PBEsol predicts that Cu2SnGeAs4 [I-4, No. 82] has a volume of 22 Å3/atom.
GAM predicts that CdHg3Se2Te2 [Cmm2] has an E_form of -0.1 eV/atom.
r2SCAN predicts that PbHg4Se2Te3 [I-4m2, No. 119] (remark: doubtful: the gap is so narrow that the bands may be inverted) has an average electron effective mass of 0.08 mₑ.
BLYP gives SnCd4Se2Te3 [R3m, No. 160] (remark: doubtful: it includes the strain energy of another functional's geometry) an E_form of -0.3 eV/atom.
PET-MAD-S 1.6 (machine-learned potential) predicts that La2PtAl3 [R-3m, No. 166] (under an applied pressure of 1 GPa) has a minimum optical phonon frequency ω_min at the Γ point (imaginary modes negative) of 77.94 cm⁻¹.
PBEsol predicts that Ag2NaAsSe4 [I-4, No. 82] (fixed Ag2CuAsSe4 cell) has a minimum optical phonon frequency ω_min at the Γ point (imaginary modes negative) of -52.02 cm⁻¹.
HSE06 predicts that Pd3In [Pm-3m, No. 221] has a theoretical VBM–CBM gap of 0.0 eV.
HSE12 gives Ba2V3O9 [P2_1, No. 4] ((001)-plane biaxial strain: +1%, cell clamped out of plane) a maximum local spin moment of 0.789 μB, an energy difference ΔE with respect to the unstrained lattice of 1.209 meV atom⁻¹ and an average in-plane stress (σxx + σyy)/2 (tensile > 0) of 1.286 GPa.
HSE06 predicts that InAl3N4 [Amm2, No. 38] ([100] axis strained uniaxially by -0.8%) has a theoretical Eg (direct) of 3.150 eV.
SCAN+rVV10 predicts that Pt3STe4Se [R3, No. 146] has an E_form of -0.5 eV/atom.
HSE06 gives ZrAl2Si [I4/mmm] a density of states within about 0.2 eV of the Fermi energy of 0.345 states/eV per atom, an average Fermi velocity of 5.888 10⁵ m/s, a GH of 84.12 GPa, a VRH Young's modulus of 204.5 GPa, a second-order elastic constant C11 of 223.5 GPa and a second-order elastic constant C12 of 114.7 GPa.
GFN1-xTB (tight binding) predicts that InGaAl2P4 [I-4] has a volume of 23 Å3/atom.